{"formula": "Si(100)(2×1)-F, one F atop each dimer atom", "case": "etch step F2(g) → F (on a further Si) + F (on its neighbour Si and the site's own Ge), with the surface's Si-Ge (the named bond) parted (the first reaction of F2 near the Ge-Si back bond of (*Si)2(*SiF)GeF; Ge in place of the reacting Si atom), 1.18 nm² cell", "xc": "r2SCAN+rVV10", "remark": "not checked against measurements", "E_ads before reaction (negative = bound) [eV]": -0.22, "ΔE_rxn (separated reactants → product) [eV]": -5.61}
{"formula": "α-cristobalite SiO2(101) surface with a single-silanol density of 4.9 nm⁻²", "case": "reaction O-SiH2(NHtBu)* + H → O-SiH2* + tBuNH2 (ligand's removal by a hydrogen atom; following O-H* + SiH2(NHtBu)2 → O-SiH2(NHtBu)* + tBuNH2; the grafted Si is bonded to one O of the surface), 1.63 nm² cell", "xc": "HSE06-D3(BJ)//r2SCAN+rVV10 with a CCSD(T) cluster correction", "remark": "not checked against measurements", "E_ads before reaction (negative = bound) [eV]": -0.02, "overall reaction energy, from separated reactants to separated products [eV]": 0.63}